Crystal & Symmetry & Case & Method & Result \\
\hline
NpO2F2 & R-3m, rhombohedral & sheet, 2 monolayers & mBEEF & ionization energy 8.21 eV \\
Mg8Bi & I4/mmm & neutral Bi vacancy, 72-atom cell, Mg-rich & PET-OMat-S (machine-learned potential) & ΔEf 0.99 eV \\
Ca2Ni3AlSi4 & P-4m2, tetragonal & - & r2SCAN & density of electronic states g(E) within roughly 0.4 eV on either side of the Fermi level 0.406 states/eV per atom \\
Hf4C2AsTe & P-6m2 & B substituting for C, 1 in 8 & HSE06 & density of electronic states g(E) within roughly 0.4 eV on either side of the Fermi level 0.292 states/eV per atom \\